Calculated properties

According to HSE06, Li4Am(BO3)2 [P42/mnm] has a calculated E_g^dir of 0.53 eV.